Sr2Pt4Ga3As [P-4m2] by r2SCAN meta-GGA → interband ε2 (0.5 eV) 58, interband ε2 (0.75 eV) 44, interband ε2 (1 eV) 30, interband ε2 (1.25 eV) 29, interband ε2 (1.5 eV) 34, interband ε2 (2 eV) 15
LiTl2LaBr6 [P21/c] by r2SCAN+rVV10 → energy above hull 53 meV/atom, cohesive energy 3.56 eV/atom, density 5.37 g/cm³, formation energy with spin-orbit coupling -1.581 eV/atom
Ba2SrPt4Sn3 [P-4m2] by r2SCAN meta-GGA → plasma frequency 3.15 eV, rms Fermi velocity 4.45 ×10⁵ m/s, resistivity times mean free path 23.3 ×10⁻¹⁶ Ω m², lowest plasma frequency 2.47 eV, highest plasma frequency 3.45 eV, resistivity times mean free path along best axis 20.0 ×10⁻¹⁶ Ω m²
NiRhGa2 [P4/mmm] by r2SCAN meta-GGA → interband ε2 (3 eV) 10, interband ε2 (5 eV) 8.1